orthorhombic Cs<sub>2</sub>NaAlBi<sub>2</sub> (Ibam, no. 72) was studied in HISS, where its HISS-predicted energy gap equals 1.29 eV and its calculated HISS minimum direct gap minus fundamental gap equals 0.06 eV.